When NiHfGe in Pnma, orthorhombic is calculated with DFT (PBEsol), the density of states within about 0.4 eV of the Fermi level is 0.397 states/eV per atom.
We ran DFT-LDA on a Sn_Mg center in Ga2Au2MgSr in P-3m1, trigonal (1 in every 9 substituted) and found that its density of states within about 0.4 eV of the Fermi level is 0.393 states/eV per atom.